Calculated properties

PET-MAD (a learned potential) run on Tl migration along O-Y-O (Y substituting for Si⁴⁺) at the Si(110)/SiO2 interface (model C, around site 3, Si-O-Si angles 123° and 161°) finished: E_final − E_initial for the jump = 2.10 eV, activation energy for migration = 2.62 eV
DFT (r2SCAN) run on sample 7 of silicon contacted by amorphous Ti0.50Si0.50 with the Si atom at site 3 of plane 2 (adjacent to 1 Ti and 4 Si) replaced by Al finished: extra volume due to the impurity atom = 0.803 Å³, post-dopant-removal residual energy = 0.00078 eV, unsigned residual change in volume following dopant removal = 0.10 Å³
PET-MAD (a learned potential, unrelaxed) run on a-Ti0.62(Si,Ge)0.38/Si0.5Ge0.5 junction with Si replaced by S at site 2 of the amorphous layer (neighbors: 8 Ti + 1 Si, sample 4) finished: segregation energy relative to the bulk = -2.10 eV
r²SCAN (VASP, four layers) run on O/Mo(110) at -4% strain finished: O adsorption energy at 1/4 ML coverage = -4.30 eV, incremental adsorption energy of O from 1/4 to 1/2 ML coverage = -3.90 eV, energy of adsorption of additional oxygen from 1/2 up to 1 monolayer coverage = -3.31 eV, work-function change Δφ at 1/4 monolayer = 0.018 eV, out-of-plane O vibration frequency at 1/4 monolayer = 538 cm⁻¹
DFT (r2SCAN) run on substitutional gallium dopant at the a-Ti0.50(Si,Ge)0.50-on-Si0.5Ge0.5 contact (wide sample 10, atomic layer 1, Si site 1, neighbouring atoms: 3 Ge and 1 Si) finished: extra volume due to the impurity atom = -0.273 Å³, post-dopant-removal residual energy = 0.0015 eV, unsigned residual change in volume following dopant removal = 0.14 Å³
PET-MAD (a learned potential) run on Σ7(123) grain boundary in Cu with S at interstitial sites 1 and 2 finished: average segregation energy per defect = -0.947 eV, volume expansion per unit boundary area = 1.43 angstrom
OrbMol (a learned potential, on PBE0 structures) run on H(H3C)2Si-OSiF3 finished: silicon–oxygen bond dissociation energy (BDE) = 6.218 eV, ΔEr (reaction with F atom) = -0.361 eV
PET-MAD (a learned potential) run on O/Tc(0001) at +5% strain finished: O adsorption energy at 1/4 ML coverage = -4.92 eV, incremental adsorption energy of O from 1/4 to 1/2 ML coverage = -4.53 eV, energy of adsorption of additional oxygen from 1/2 up to 1 monolayer coverage = -4.10 eV, out-of-plane O vibration frequency at 1/4 monolayer = 493 cm⁻¹
a tunnelling model on r²SCAN (our DFT code, on VASP's structure) run on sample 15 of silicon contacted by amorphous Ti0.50Si0.50 with the Si atom at site 3 of plane 1 (adjacent to 2 Ti and 3 Si) replaced by B finished: log₁₀(ρc in Ω·cm²) = -8.93
CCSD(T) at the basis limit run on elimination of CF2 from H2FSi-CF3 finished: barrier = 1.287 eV, E_rxn = 0.486 eV
PET-MAD (a learned potential) run on oxygen adlayer on an Ir(ML)/Ir/Pd(111) stack subjected to +6% strain finished: O adsorption energy at 1/4 ML coverage = -3.51 eV, incremental adsorption energy of O from 1/4 to 1/2 ML coverage = -2.69 eV, energy of adsorption of additional oxygen from 1/2 up to 1 monolayer coverage = -1.86 eV, out-of-plane O vibration frequency at 1/4 monolayer = 387 cm⁻¹
r²SCAN (VASP, relaxed) run on interstitial carbon occupying a film void with no near neighbours (site 1) in model 12 of the amorphous Ti0.50Si0.50-on-silicon contact finished: segregation energy relative to the bulk = -0.719 eV, change in electron barrier height (ΔΦB,n) = -0.0585 eV, extra volume due to the impurity atom = 9.40 Å³
PET-MAD (a learned potential) run on Σ27(115) grain boundary in Rh with F for its roomy atom and Cl for its tight atom finished: average segregation energy per defect = -1.25 eV, specific grain-boundary energy = -0.871 J/m^2, volume expansion per unit boundary area = 1.90 angstrom
PET-MAD (a learned potential, unrelaxed) run on Se for Si in plane 1 (site 5, with 1 Ti and 4 Si as neighbours) at a contact of amorphous Ti0.50Si0.50 on Si, wide sample 6 finished: segregation energy relative to the bulk = -0.652 eV
PET-MAD (a learned potential) run on Σ5(310) boundary in Mo with co-segregated C (interstitial positions 1 and 3) and S (small-volume substitutional position) finished: average segregation energy per defect = -1.83 eV, volume expansion per unit boundary area = 1.46 angstrom
PET-MAD (a learned potential) run on a Σ3 twist (110) grain boundary in Mo with S in hole 2 finished: average segregation energy per defect = -0.000781 eV, specific grain-boundary energy = 0.651 J/m^2, volume expansion per unit boundary area = 0.627 angstrom
r²SCAN (CP2K, relaxed) run on Si hopping along Si⁴⁺-O-Si⁴⁺ in amorphous SiO2 with an oxygen vacancy (across 27: Si-O-Si 132°) finished: formation energy referenced to the atom in crystalline Si = 2.17 eV, E_final − E_initial for the jump = -0.181 eV
PET-MAD (a learned potential) run on oxygen on a monolayer of Al on Mo on Al(111) finished: O adsorption energy at 1/4 ML coverage = -5.48 eV, incremental adsorption energy of O from 1/4 to 1/2 ML coverage = -5.38 eV, energy of adsorption of additional oxygen from 1/2 up to 1 monolayer coverage = -6.34 eV, out-of-plane O vibration frequency at 1/4 monolayer = 371 cm⁻¹
PET-MAD (a learned potential) run on a Σ5(310) grain boundary in Cu with C in hole 2 and S for its tight atom finished: average segregation energy per defect = -0.575 eV, volume expansion per unit boundary area = 1.35 angstrom
PET-MAD (a learned potential) run on Tl hopping along O-Si⁴⁺-O at a Si(110)/SiO2 interface, model C (around 9: Si-O-Si 133° and 155°) with charge +1 finished: E_final − E_initial for the jump = 5.53 eV, activation energy for migration = 6.32 eV
r²SCAN (VASP, relaxed) run on In in a void on the film side of the a-Ti0.50Ge0.50/Ge interface (sample 4, site 1, neighbors: 7 Ge) finished: segregation energy relative to the bulk = -0.0522 eV, change in electron barrier height (ΔΦB,n) = -0.214 eV, extra volume due to the impurity atom = 5.88 Å³
HSE06 (VASP, on a learned potential's structure) run on lead diffusing via Si⁰–Si³⁺–O at the SiO2/Si(001) interface strained by +4.2% (model A, entry 5: d(Si–Si) = 2.33 Å, ∠Si–O–Si = 131°) finished: formation energy referenced to the atom in crystalline Si = 2.19 eV, E_final − E_initial for the jump = 1.26 eV
kinetic Monte Carlo on the mean of r²SCAN and BEEF-vdW run on oxygen on Ru(0001), after 3 L of O2 at 350 K finished: oxygen coverage θO = 0.28 ML
PET-MAD (a learned potential) run on W Σ7(123) GB with O substituted at the loose site finished: average segregation energy per defect = -3.76 eV, volume expansion per unit boundary area = 0.570 angstrom